{"compound": "rhombohedral ordered Sc0.75In0.25N", "space_group": "R-3m, rhombohedral", "system": "neutral v_Sc (site 1 of 2), 32-atom cell", "method": "DFT (PBEsol)", "calculated widest gap near the Fermi level [eV]": 1.031, "calculated gap between filled and empty levels [eV]": 0.000}
{"compound": "triclinic ordered Sb2Se1.5Te1.5", "space_group": "P-1, triclinic", "method": "PBEsol0", "calculated widest gap near the Fermi level [eV]": 0.733, "calculated gap between filled and empty levels [eV]": 0.733, "measured": "Sb2Se1.5Te1.5 (alloy): optical gap 0.09 eV (optical properties)"}